Computed values

| crystal | space group | system | theory | longitudinal modulus used as AMSET input [GPa] |
|---|---|---|---|---|
| SrBiSe2F | P21/m | temperature: 900, bands: hse06, carriers: electrons, doping: 19 | strained cells' stresses (r2SCAN+rVV10) | 64 |
| monoclinic Cu₂ZnIn₂S₅ | Cm | - | strained cells' stresses (r2SCAN) | 112 |
| ternary skutterudite Rh2Ge3Se3 | R-3 | temperature: 600, carriers: holes, doping: 19 | DFT-r2SCAN | 201 |
| zinc-blende GaSb | F-43m | - | strained cells' stresses (r2SCAN+rVV10) | 103 |
| tetragonal Ba₃SrMo₄O₁₆ | P4̄ | temperature: 900, bands: hse06, carriers: electrons, doping: 19 | strained cells' stresses (r2SCAN+U) | 102 |
| rhombohedral Ba₅OS₄ | R3̄m | temperature: 900, bands: hse06, carriers: electrons, doping: 19 | strained cells' stresses (r2SCAN) | 78 |
| tetrarooseveltite (BiAsO₄) | - | - | strained cells' stresses (r2SCAN) | 201 |
| orthorhombic LiGaSe₂ | Pna2₁ | - | strained cells' stresses (r2SCAN+rVV10) | 66 |